{"compound": "ordered Sr₀.₂Ca₀.₈O", "space_group": "C2/m", "method": "MACE-MPA-0 (machine-learned potential)", "volume [Å³/atom]": 14.8}